With DFT (PBEsol), we obtain for S substituting for As in In2PAs (space group C222) (under +1% of biaxial strain in the (110) plane ({100} on the underlying cubic axes), 1 in 8) (remark: doubtful: it includes the strain energy of another functional's geometry) a substitution energy E_sub of -0.37 eV.